Simulation summary

When the reaction cyclo[CH2CH2CH2CHCHCH]* → chd* + H* on Ru(0001) (chd: 1,3-cyclohexadiene) is calculated with harmonic transition-state theory on RPBE//rev-vdW-DF2, the log10 of the forward rate coefficient in s⁻¹ at 200 °C is 7.8, the log10 of the forward rate coefficient in s⁻¹ at 300 °C is 8.7, the log10 of the forward rate coefficient in s⁻¹ at 400 °C is 9.4 and the log10 kb (s⁻¹ per site, unit coverages) at 300 °C is 7.2. We ran harmonic transition-state theory on rev-vdW-DF2 on SiH4* + F* → SiH3* + HF* on Mo(110) predosed to 10.7 F per nm² (1.12 nm² surface supercell) (remark: this method missed its lab check on clean surfaces' barriers; the layer rearranges into a higher form than its reference, and a lower one may exist; an adsorbed state may be short-lived; it may split as it lands; the layer has a lower arrangement that the search missed; the barrier may be too high, as the path starts above the reactants' lowest state; only an estimate, as no saddle converged) and found that its lg(kf/s⁻¹) at 200 °C, site-normalised, unit coverages is -5.9, its lg(kf/s⁻¹) at 300 °C, site-normalised, unit coverages is -2.6 and its lg(kf/s⁻¹) at 400 °C, site-normalised, unit coverages is -0.3. When *SiHN(C(CH3)(NCH3))(CH3) → *Me-amd + *SiH over Ir(111) (Me-amd: N,N'-dimethylacetamidinate) is calculated with harmonic transition-state theory on RPBE//rev-vdW-DF2, the log10 of the forward rate coefficient in s⁻¹ at 200 °C is 11.2, the log10 of the forward rate coefficient in s⁻¹ at 300 °C is 11.5, the log10 of the forward rate coefficient in s⁻¹ at 400 °C is 11.8 and the log10 kb (s⁻¹ per site, unit coverages) at 300 °C is 7.0. We ran harmonic transition-state theory on r2SCAN+rVV10//rev-vdW-DF2 on the reaction cyclo[C(CH2CH3)CH2CH2CH2CH2]* → cyclo[C(CH2CH3)CH2CH2CH2CH]* + H* on Rh(111) (remark: the same calculation in rev-vdW-DF2 missed its lab check on barriers; the slab's lower magnetic state isn't used) and found that its log10 of the forward rate coefficient in s⁻¹ at 200 °C is 10.8, its log10 of the forward rate coefficient in s⁻¹ at 300 °C is 11.1, its log10 of the forward rate coefficient in s⁻¹ at 400 °C is 11.3 and its log10 kb (s⁻¹ per site, unit coverages) at 300 °C is 4.6. When CH2CN* → CH2* + CN* on Si-terminated NiSi2(111) is calculated with harmonic transition-state theory on r2SCAN+rVV10//rev-vdW-DF2 (remark: the same calculation in rev-vdW-DF2 missed its lab check on barriers), the log10 of the forward rate coefficient in s⁻¹ at 200 °C is -5.5, the log10 of the forward rate coefficient in s⁻¹ at 300 °C is -2.3, the log10 of the forward rate coefficient in s⁻¹ at 400 °C is -0.1 and the log10 kb (s⁻¹ per site, unit coverages) at 300 °C is 2.2. We ran harmonic transition-state theory on optB88-vdW//rev-vdW-DF2 on the reaction SiCl2OC(CH3)(CHC(CH3)(O))* → acac* + SiCl2* on Ru/Si-terminated CsCl-type RuSi(110) (acac: acetylacetonate) (remark: the same calculation in rev-vdW-DF2 missed its lab check on barriers) and found that its log10 of the forward rate coefficient in s⁻¹ at 200 °C is 1.3, its log10 of the forward rate coefficient in s⁻¹ at 300 °C is 3.3, its log10 of the forward rate coefficient in s⁻¹ at 400 °C is 4.7 and its log10 kb (s⁻¹ per site, unit coverages) at 300 °C is 7.9. We ran harmonic transition-state theory on rev-vdW-DF2 on CF2O* dissociation to CFO* + F* at the (111) surface of copper (remark: this method missed its lab check on barriers) and found that its log10 of the forward rate coefficient in s⁻¹ at 200 °C is 6.5, its log10 of the forward rate coefficient in s⁻¹ at 300 °C is 7.2, its log10 of the forward rate coefficient in s⁻¹ at 400 °C is 7.8, its log10 kb (s⁻¹ per site, unit coverages) at 300 °C is 4.9 and its log10 of the reaction probability per gas-surface collision at 300 °C is -6.5. When the reaction AlCpI* → Al(Cp)* + I* on Al-terminated γ-TiAl(110) is calculated with harmonic transition-state theory on RPBE//rev-vdW-DF2, the log10 of the forward rate coefficient in s⁻¹ at 200 °C is 11.5, the log10 of the forward rate coefficient in s⁻¹ at 300 °C is 11.7, the log10 of the forward rate coefficient in s⁻¹ at 400 °C is 11.8 and the log10 kb (s⁻¹ per site, unit coverages) at 300 °C is 10.6. We ran harmonic transition-state theory on optB88-vdW//rev-vdW-DF2 on CHC* ⟶ C2* + H* at the Ni-terminated (100) facet of δ-phase Ni2Si (lattice constants b < a < c) (remark: the same calculation in rev-vdW-DF2 missed its lab check on barriers) and found that its log10 of the forward rate coefficient in s⁻¹ at 200 °C is 3.0, its log10 of the forward rate coefficient in s⁻¹ at 300 °C is 4.6, its log10 of the forward rate coefficient in s⁻¹ at 400 °C is 5.8 and its log10 kb (s⁻¹ per site, unit coverages) at 300 °C is 8.4. We ran harmonic transition-state theory on RPBE//rev-vdW-DF2 on the reaction H2* → 2 H* on Al/Ni-terminated NiAl(110) precovered with 8.5 Cl per nm² (0.94 nm² surface supercell) and found that its log10 of the forward rate coefficient in s⁻¹ at 200 °C is -0.1, its log10 of the forward rate coefficient in s⁻¹ at 300 °C is 1.6, its log10 of the forward rate coefficient in s⁻¹ at 400 °C is 2.7, its log10 kb (s⁻¹ per site, unit coverages) at 300 °C is 12.4 and its base-10 logarithm of the reaction probability per incident gas molecule at 300 °C, if not blocked by the layer is -10.5. We ran harmonic transition-state theory on RPBE//rev-vdW-DF2 on dissociation of cyclo[CCH2CHCHCHCHCH2CH]* into cyclo[CCH2CHCHCHCHCHCH]* and H* on the Al-terminated (001) slab of θ-CuAl2 and found that its log10 of the forward rate coefficient in s⁻¹ at 200 °C is -0.4, its log10 of the forward rate coefficient in s⁻¹ at 300 °C is 1.8, its log10 of the forward rate coefficient in s⁻¹ at 400 °C is 3.4 and its log10 kb (s⁻¹ per site, unit coverages) at 300 °C is 5.0. We ran harmonic transition-state theory on RPBE//rev-vdW-DF2 on the reaction SiIN(CH3)2* → SiN(CH3)2* + I* on Si-terminated hexagonal MoSi2(10-11) (remark: the saddle has no imaginary mode on a rigid slab) and found that its log10 of the forward rate coefficient in s⁻¹ at 200 °C is 9.7, its log10 of the forward rate coefficient in s⁻¹ at 300 °C is 10.3 and its log10 of the forward rate coefficient in s⁻¹ at 400 °C is 10.7. When Ti(NH2)F* dissociation to Ti(NH)F* + H* on the TiN(100) surface exposing both N and Ti is calculated with harmonic transition-state theory on RPBE//rev-vdW-DF2 (remark: the barrier may be too low, as DFT didn't follow the whole path), the log10 of the forward rate coefficient in s⁻¹ at 200 °C is 5.1, the log10 of the forward rate coefficient in s⁻¹ at 300 °C is 6.4, the log10 of the forward rate coefficient in s⁻¹ at 400 °C is 7.4 and the log10 kb (s⁻¹ per site, unit coverages) at 300 °C is 10.8. When Al(CH3)3Cl* → Al(CH3)2Cl* + CH3* on Al-terminated Al3Ta(110) is calculated with harmonic transition-state theory on rev-vdW-DF2 (remark: this method missed its lab check on barriers; an earlier saddle may be higher), the log10 of the forward rate coefficient in s⁻¹ at 200 °C is 9.1, the log10 of the forward rate coefficient in s⁻¹ at 300 °C is 9.8, the log10 of the forward rate coefficient in s⁻¹ at 400 °C is 10.3 and the log10 kb (s⁻¹ per site, unit coverages) at 300 °C is 4.8. When chlorine abstraction from adsorbed Al(N(CH3)2)3Cl by the aluminum/scandium-terminated (111) face of Al3Sc to leave Al(N(CH3)2)3 and Cl on the surface is calculated with harmonic transition-state theory on RPBE//rev-vdW-DF2, the log10 of the forward rate coefficient in s⁻¹ at 200 °C is 10.7, the log10 of the forward rate coefficient in s⁻¹ at 300 °C is 11.4, the log10 of the forward rate coefficient in s⁻¹ at 400 °C is 11.9 and the log10 kb (s⁻¹ per site, unit coverages) at 300 °C is 5.5. When the decomposition of adsorbed Ta(NH)I to adsorbed Ta(NH) and adsorbed I on the nitrogen-terminated (10-11) face of ε-TaN is calculated with harmonic transition-state theory on RPBE//rev-vdW-DF2, the log10 of the forward rate coefficient in s⁻¹ at 200 °C is 6.8, the log10 of the forward rate coefficient in s⁻¹ at 300 °C is 7.8, the log10 of the forward rate coefficient in s⁻¹ at 400 °C is 8.5 and the log10 kb (s⁻¹ per site, unit coverages) at 300 °C is 11.1. When CH3NCH_ad → CH3NC_ad + H_ad on RhSi(011) (MnP-type, Si-terminated, axes b < a < c) is calculated with harmonic transition-state theory on optB88-vdW//rev-vdW-DF2 (remark: the same calculation in rev-vdW-DF2 missed its lab check on barriers), the log10 of the forward rate coefficient in s⁻¹ at 200 °C is 1.7, the log10 of the forward rate coefficient in s⁻¹ at 300 °C is 3.7, the log10 of the forward rate coefficient in s⁻¹ at 400 °C is 5.1 and the log10 kb (s⁻¹ per site, unit coverages) at 300 °C is 7.8. We ran harmonic transition-state theory on optB88-vdW//rev-vdW-DF2 on the splitting of surface-bound HCl into adsorbed chlorine and hydrogen atoms on Ni/Si-terminated NiSi(111) (remark: the same calculation in rev-vdW-DF2 missed its lab check on barriers) and found that its log10 of the forward rate coefficient in s⁻¹ at 200 °C is 11.2, its log10 of the forward rate coefficient in s⁻¹ at 300 °C is 11.3, its log10 of the forward rate coefficient in s⁻¹ at 400 °C is 11.3, its log10 kb (s⁻¹ per site, unit coverages) at 300 °C is -4.3 and its log10 of the reaction probability per gas-surface collision at 300 °C is -0.5. We ran harmonic transition-state theory on r2SCAN+rVV10//rev-vdW-DF2 on the reaction PH3* → PH2* + H* on Si-terminated PtSi(011) (axes b < a < c) (remark: the same calculation in rev-vdW-DF2 missed its lab check on barriers) and found that its log10 of the forward rate coefficient in s⁻¹ at 200 °C is 9.6, its log10 of the forward rate coefficient in s⁻¹ at 300 °C is 10.1, its log10 of the forward rate coefficient in s⁻¹ at 400 °C is 10.5, its log10 kb (s⁻¹ per site, unit coverages) at 300 °C is 1.0 and its log10 of the reaction probability per gas-surface collision at 300 °C is 0.0. When CO2* dissociation to CO* + O* on the RhAl(110) surface exposing both Al and Rh is calculated with harmonic transition-state theory on r2SCAN+rVV10//rev-vdW-DF2 (remark: the same calculation in rev-vdW-DF2 missed its lab check on barriers), the log10 of the forward rate coefficient in s⁻¹ at 200 °C is 9.5, the log10 of the forward rate coefficient in s⁻¹ at 300 °C is 10.2, the log10 of the forward rate coefficient in s⁻¹ at 400 °C is 10.7, the log10 kb (s⁻¹ per site, unit coverages) at 300 °C is -2.9 and the log10 of the reaction probability per gas-surface collision at 300 °C is -1.5. We ran harmonic transition-state theory on optB88-vdW//rev-vdW-DF2 on the reaction Co(CH3CH(CH2)NC(CH3)NCH(CH3)CH3)(iPr-amd)* → Co(iPr-amd)* + CH3CH(CH2)NC(CH3)NCH(CH3)CH3* on Al/Co-terminated CoAl(110) (iPr-amd: N,N'-diisopropylacetamidinate) (remark: the same calculation in rev-vdW-DF2 missed its lab check on barriers; the program warned about an electronic state) and found that its log10 of the forward rate coefficient in s⁻¹ at 200 °C is 1.8, its log10 of the forward rate coefficient in s⁻¹ at 300 °C is 3.7, its log10 of the forward rate coefficient in s⁻¹ at 400 °C is 5.0 and its log10 kb (s⁻¹ per site, unit coverages) at 300 °C is -3.4. We ran harmonic transition-state theory on r2SCAN+rVV10//rev-vdW-DF2 on the reaction SiBrCl* → SiBr* + Cl* on Si-terminated TiSi(210) (axes b < c < a) (remark: the same calculation in rev-vdW-DF2 missed its lab check on barriers) and found that its log10 of the forward rate coefficient in s⁻¹ at 200 °C is 10.3, its log10 of the forward rate coefficient in s⁻¹ at 300 °C is 10.8, its log10 of the forward rate coefficient in s⁻¹ at 400 °C is 11.1 and its log10 kb (s⁻¹ per site, unit coverages) at 300 °C is 10.9. We ran harmonic transition-state theory on r2SCAN+rVV10//rev-vdW-DF2 on SiF2I2(ads) → SiFI2(ads) + F(ads) on Si-terminated NbSi2(10-12) (remark: the same calculation in rev-vdW-DF2 missed its lab check on barriers; a lower path, on which other bonds change too, may exist; DFT didn't follow the whole path) and found that its log10 of the forward rate coefficient in s⁻¹ at 200 °C is 4.8, its log10 of the forward rate coefficient in s⁻¹ at 300 °C is 6.1, its log10 of the forward rate coefficient in s⁻¹ at 400 °C is 7.0, its log10 kb (s⁻¹ per site, unit coverages) at 300 °C is -0.9 and its log10 of the reaction probability per gas-surface collision at 300 °C is -6.6. When the reaction N(CH3)2* + HI* → HN(CH3)2* + I* on W(110) is calculated with harmonic transition-state theory on rev-vdW-DF2 (remark: this method missed its lab check on barriers), the lg(kf/s⁻¹) at 200 °C, site-normalised, unit coverages is 8.2, the lg(kf/s⁻¹) at 300 °C, site-normalised, unit coverages is 9.0, the lg(kf/s⁻¹) at 400 °C, site-normalised, unit coverages is 9.7 and the log10 kb (s⁻¹ per site, unit coverages) at 300 °C is -3.6. When the reaction SiCl* → Cl* + Si* on Si-terminated HfSi(210) (axes b < c < a) is calculated with harmonic transition-state theory on RPBE//rev-vdW-DF2, the log10 of the forward rate coefficient in s⁻¹ at 200 °C is 10.9, the log10 of the forward rate coefficient in s⁻¹ at 300 °C is 11.3, the log10 of the forward rate coefficient in s⁻¹ at 400 °C is 11.5 and the log10 kb (s⁻¹ per site, unit coverages) at 300 °C is 5.9. We ran harmonic transition-state theory on optB88-vdW//rev-vdW-DF2 on the reaction CH2C* → CH2* + C* on Si-terminated ZrSi2(021) (axes c < a < b) (remark: the same calculation in rev-vdW-DF2 missed its lab check on barriers) and found that its log10 of the forward rate coefficient in s⁻¹ at 200 °C is -1.8, its log10 of the forward rate coefficient in s⁻¹ at 300 °C is 0.8, its log10 of the forward rate coefficient in s⁻¹ at 400 °C is 2.6 and its log10 kb (s⁻¹ per site, unit coverages) at 300 °C is -3.1. When the reaction (EtCp)* + O* → cyclo[C(CHCH3)CHCHCHCH]* + OH* on Ni(111) is calculated with harmonic transition-state theory on RPBE//rev-vdW-DF2 (remark: the barrier may be too low, as DFT didn't follow the whole path), the lg(kf/s⁻¹) at 200 °C, site-normalised, unit coverages is 2.9, the lg(kf/s⁻¹) at 300 °C, site-normalised, unit coverages is 4.6, the lg(kf/s⁻¹) at 400 °C, site-normalised, unit coverages is 5.8 and the log10 kb (s⁻¹ per site, unit coverages) at 300 °C is 6.3.